{"compound": "orthorhombic Sc2TaFe2", "space_group": "Cmmm, #65", "method": "r2SCAN", "length of lattice vector a [Å]": 3.012, "lattice parameter b [Å]": 19.09, "c lattice constant [Å]": 2.990, "ρ [g/cm3]": 7.393, "mean NN distance [Å]": 2.630}